First-principles data

Crystal & Space group & Functional & Result \\
\hline
AgEu & No. 62 & r2SCAN & volume-normalized absorption cross section of a small nanosphere in water (400–700 nm) 33 μm²/μm³; volume-normalized absorption cross section of a small nanosphere in water (700–1350 nm) 6.4 μm²/μm³ \\
InLa3Zn2 & No. 123 & r2SCAN & shortest La–Zn bond length 3.23 angstrom; shortest La–In bond length 3.44 angstrom \\
Pd6Au2Bi & C2/m & r2SCAN & shortest Pd–Au bond length 2.72 angstrom; NN Pd–Pd separation 2.73 angstrom; shortest Pd–Bi bond length 2.83 angstrom \\
Hf2SbTe2 & No. 11 & r2SCAN+rVV10 & V_zz at the Sb nucleus -6.61 ×10²¹ V/m²; asymmetry parameter η of the Sb EFG tensor 0.19; magnitude of e²qQ/h at the Sb site 86.8 MHz; highest ν_NQR(Sb) 25.9 MHz \\